{"compound": "Sr2HfRuO6", "space_group": "I4/m, no. 87", "method": "r2SCAN meta-GGA", "Fermi-level density of states g(EF) in the presence of SOC [per eV per atom]": 0.27}
{"compound": "BaSrZnAs2", "space_group": "Cmc21, no. 36", "method": "r2SCAN and r2SCAN+rVV10", "electronic contribution to the dielectric constant": 9.48, "ionic permittivity": 7.78, "real part of the refractive index": 3.08, "birefringence": 0.036, "optical reflectivity at photon energies below Eg": 0.260, "electronic dipole polarizability [Å³ per formula unit]": 25.0}